Computed values

| formula | system | functional | shortest Ti–Cl bond distance [Å] | largest titanium–chlorine bond distance [Å] | titanium–hydroxide bond length [Å] | Ti–Ow bond distance [Å] |
|---|---|---|---|---|---|---|
| [TiCl3(OH)2(H2O)]²⁻ in aqueous solution | distorted octahedral, S = 1/2 | B3LYP-D4/C-PCM with no outer waters | 2.456 | 2.757 | 1.927 | 2.479 |